When Li on Zn's site next to Li on Zn's site in wurtzite ZnO [P63mc] (charge -1, spin 1/2, about C1 symmetry, nucleus: Li with 4 O at 1.92 to 2.04 Å, part of the defect, 2.04 Å from the atom with the most spin) is calculated with HSE06 hybrid DFT, the isotropic HFCC of ⁷Li is -2.60 MHz, the anisotropic ⁷Li hyperfine constant b (A∥ = a + 2b) is 2.84 MHz, the ⁷Li quadrupolar coupling constant CQ is -0.17 MHz and the Voronoi spin population of the atom is -0.001 electrons.